a free-standing (101) slab of polar orthorhombic (Pca21) HfO2 with 8 cation layers (polar along c, each face carrying 3 H2O per 36 Å² cell, with 1 H⁺ fewer on the positive face and 1 more on the negative face) was studied in r2SCAN+rVV10 (remark: not checked against measurements; some molecules are loosely bound and turn easily; sensitive to the arrangement of H; the k-mesh can miss a band edge), where its electron affinity (from the bulk band edge, polarization's positive face) equals 1.95 eV and its electron affinity (from the bulk band edge, polarization's negative face) equals 0.95 eV.
Within HISS, C on Si's site next to interstitial Cu in diamond cubic Si in Fd-3m (net spin 1 μB at charge 0 and 0 μB at charge -1, in a metastable form at charge 0) (remark: one charge is never the lowest (negative U); the pair isn't bound at some charges; such values missed their lab check) is found to have a vertical emission energy if radiative (electron capture at charge 0) of 0.09 eV, a vertical photoionization energy (electron release from charge -1) of 0.84 eV, a vertical emission energy if radiative (hole capture at charge -1) of 0.58 eV and a vertical photoionization energy (hole release from charge 0) of 1.33 eV.
The bound H–vacancy pair, with the vacancy on the Ta site, in Ta2N in P-31m was studied in r2SCAN+rVV10 on rescaled r2SCAN geometries (remark: not checked against measurements), where its log10 of the vacancies per host atom needed to trap half of the H (100 °C) equals -9.6, its log10 of the vacancies per host atom needed to trap half of the H (400 °C) equals -5.4 and its log10 of the vacancies per host atom needed to trap half of the H (800 °C) equals -3.3.
Within HSE06 ΔSCF on r2SCAN+rVV10 geometries, a Cl atom (in ClH2OSi; bonded to Si; accepting an H bond from O) of the adsorbed product of the step O-SiHCl2* + H2O → O-SiHCl(OH)* + HCl (earlier: SiHCl3 binds at O-H and loses Cl as HCl) on am-SiO2 with a surface OH concentration of 4.1 per nm² (surface concentration Γ = 0.69 nm⁻²) (remark: its lab check passed, but had no case like this; one small patch, and a learned potential made the glass; the surface is metastable, as it has a lower form; the product may have lower forms) is found to have a core-level Cl 2p3/2 binding energy (from the vacuum level of the adsorbate-free surface, calibrated to one measured line) of 205.97 eV.